When tetragonal Os2LaP2 (I4/mmm) is calculated with DFT (r2SCAN), the magnetic moment is 0.00 μB per atom.

When orthorhombic ZnCs2SiS4 (Imm2) is calculated with r2SCAN+rVV10, the ρ_calc is 3.44 g cm⁻³, the ΔE vs. competing phases is 5 meV atom⁻¹ and the cohesive energy (E_coh) is 3.80 eV per atom.

We ran r2SCAN+rVV10 on Rb4CaCl6 (R-3c) and found that its average volume per atom is 31.8 Å^3/atom.

We ran hybrid DFT (HSE06) on anti-Ruddlesden–Popper Ba4As2O (I4/mmm) and found that its theoretical Eg^dir is 1.25 eV and its ρ_calc is 5.16 g cm⁻³.

We ran DFT (r2SCAN) on hexagonal IrRu3 (P6_3/mmc) and found that its magnetic moment is 0.00 μB per atom.

We ran hybrid DFT (HSE06) on Ac4Te5S (P21/m) and found that its theoretical electronic band gap is 1.12 eV.

We ran DFT (r2SCAN) on MgZrNi (Fmmm) (remark: the magnetic order is undecided) and found that its magnetic moment is 0.12 μB per atom.

When orthorhombic cesium difluorophosphate (Imma) is calculated with hybrid DFT (HSE06), the magnetic moment is 0.00 μB per atom.